Within r²SCAN+rVV10, a surface O atom (bonded to Ga, and to W of the adsorbate; 0.2 Å below the adsorbate-free surface's top heavy atom) beside intact adsorbed WF6 on pristine am-InGaZnO4 surface (θ = 0.86 nm⁻²) (remark: one small patch, and a learned potential made the glass; partly dissociated, with a bond stretched by over 18%; a bond of the surface opens) is found to have a bond length O-Ga of 1.86 Å and a bond length O-W (to the adsorbate) of 1.79 Å.